First-principles data

O2CH-loss channel giving rearranged [Cu(O2CH)]⁻ in gas-phase DEA to Cu(O2CH)2 / ωB97M-V//ωB97X-D3(BJ) (remark: not checked against measurements) / thermodynamic threshold energy at 0 K: 2.40 eV
gas-phase reaction [ZnF2]2 → 2 ZnF2 / r2SCAN-D4//PBE0-D3(BJ) (remark: not checked against measurements) / dissociation enthalpy at 298 K: 124.9 kJ/mol
GaInO4Zn (No. 160), calcium at the indium position, ordered approximant, net defect charge -1 e, 1×10²⁶ defects/m³, e-ph scattering omitted / HSE06 (partly with r2SCAN force constants) + T-matrix and Boltzmann transport (remark: the same calculation in r2SCAN missed its lab check on dopants that give free carriers; the real, disordered material conducts heat much less well) / mean phonon-defect scattering rate at 0.5 THz (mass perturbation only): 0.0060 ns⁻¹ / mean phonon-defect scattering rate at 1 THz (mass perturbation only): 0.089 ns⁻¹ / mean phonon-defect scattering rate at 1.5 THz (mass perturbation only): 0.46 ns⁻¹ / mean phonon-defect scattering rate at 2 THz (mass perturbation only): 1.1 ns⁻¹ / mean phonon-defect scattering rate at 3 THz (mass perturbation only): 11 ns⁻¹ / mean phonon-defect scattering rate at 4 THz (mass perturbation only): 20 ns⁻¹
gaseous SiMe(OMe)2⁺, singlet, cation of: dimethoxo(methyl)silicon / ωB97X-D3(BJ) / silicon–carbon distance (centre to ligand): 1.813 angstrom / silicon–oxygen distance (centre to ligand): 1.565 angstrom / C–Si–O angle: 118 degrees / O–Si–O valence angle: 124 degrees